* coherent epitaxial Al film on Zn(0001), 2 ML film: r2SCAN+rVV10 vacuum level relative to the Fermi level 4.08 eV, d<sub>min</sub> between first-ML atoms and substrate Zn 2.92 Å, abs(m<sub>s</sub>) per atom in the topmost layer, Hirshfeld partitioning 0.00 μ_B
* an adlayer of TaCp on Al-terminated Al3Ta(110), 1.86 nm² cell: rev-vdW-DF2 Φ at 4.3 adsorbates per nm² 3.58 eV, average Bader charge per adsorbate at a coverage of 4.3 nm⁻² -0.17 e
* Rh (Fm-3m), free-standing 1.1 nm thick (111) film, 5 atomic layers: RPBE on rescaled r2SCAN geometries (remark: this method missed its lab check on elements' work functions) workfunction ϕ 5.00 eV
* initially bare Cu(111), after adsorbing 4.6 H per nm², 0.66 nm² cell: r2SCAN+rVV10 (remark: this method missed its lab check on level shifts) vacuum level relative to the Fermi level 4.93 eV, modification-induced work function change, ΔΦ -0.02 eV
* pseudomorphic Ta on Pd(111), 3 monolayers: r2SCAN+rVV10 (remark: the program warned about an electronic state; the slab's magnetism may be an artefact) vacuum level relative to the Fermi level 5.43 eV, d<sub>min</sub> between first-ML atoms and substrate Pd 2.74 Å, atoms-in-molecules (AIM) charge per atom of the first layer 0.39 e, abs(m<sub>s</sub>) per atom in the topmost layer, Hirshfeld partitioning 0.00 μ_B, top-layer d-band centroid relative to the Fermi energy 1.05 eV
* Ru (P6<sub>3</sub>/mmc), free-standing [2-1-10] nanowire (d = 1.21 nm), 23 atoms per unit cell: PBEsol on rescaled r2SCAN geometries (remark: this method missed its lab check on elements' work functions) workfunction ϕ 4.78 eV
* WC (P-6m2), free-standing [10-10] nanowire (d = 1.19 nm), 54 atoms/cell, cell formula W<sub>27</sub>C<sub>27</sub>: r2SCAN (remark: this method missed its lab check on elements' work functions; magnetic here, unlike the bulk, perhaps spuriously) workfunction ϕ 4.39 eV
* F-covered NiSi(111) surface with Ni/Si termination (atomic F adlayer), slab cell with a surface area of 1.16 nm²: rev-vdW-DF2 (remark: the surface itself rearranges; at best metastable in rev-vdW-DF2; lies above a mixture of thinner and denser layers in rev-vdW-DF2; may be far too high, as forms that rebuild the surface were set aside) Φ at 13.0 adsorbates per nm² 6.96 eV, average Bader charge per adsorbate at a coverage of 13.0 nm⁻² -0.83 e
* coherent epitaxial Au film on Al(100), 2 ML film: r2SCAN+rVV10 vacuum level relative to the Fermi level 5.21 eV, d<sub>min</sub> between first-ML atoms and substrate Al 2.71 Å, abs(m<sub>s</sub>) per atom in the topmost layer, Hirshfeld partitioning 0.00 μ_B, top-layer d-band centroid relative to the Fermi energy -3.61 eV
* Nb (Im-3m), suspended (110)-oriented film, 1.88 nm in thickness,, thickness of 8 atomic planes: RPBE on rescaled r2SCAN geometries (remark: this method missed its lab check on elements' work functions) workfunction ϕ 4.36 eV
* an adlayer of Al(CH3) on Co(0001), 0.85 nm² cell: rev-vdW-DF2 (remark: at best metastable in rev-vdW-DF2; a forced packing, past saturation) Φ at 11.8 adsorbates per nm² 4.13 eV, average Bader charge per adsorbate at a coverage of 11.8 nm⁻² 0.86 e
* C-covered Al<sub>3</sub>Ti(110) surface with Al termination (atomic C adlayer), slab cell with a surface area of 1.4 nm²: rev-vdW-DF2 (remark: the surface itself rearranges; lies above a mixture of thinner and denser layers in rev-vdW-DF2; may be far too high, as forms that rebuild the surface were set aside) Φ at 8.6 adsorbates per nm² 4.08 eV